| formula | space group | method | result |
|---|---|---|---|
| Y$_6$AuIn$_5$ | Cmmm, orthorhombic | r²SCAN | unscreened free-carrier plasma energy ħω_p 2.92 eV; minimum Drude plasma frequency over polarization directions 2.86 eV; lowest plasmon excitation energy 12.24 eV; −ε$_1$/ε$_2$ at 633 nm 0.10; solar absorptance of an opaque sample 42 %; luminous transmittance of a 10 nm thick film 22 % |
| Sr4V4O11 | Pm | HSE06 | calculated bandgap energy 1.60 eV |